Calculated properties

1. tetragonal Cs6O (space group I4/mmm, #139): DFT-r2SCAN (remark: the magnetic order is undecided) largest atomic moment 0.02 μB, magnetisation 0.01 T, size of the spin polarisation at Fermi level 29 %
2. orthorhombic Fe4O3F5 (space group Cmcm, #63): r2SCAN+U theoretical least direct gap 1.10 eV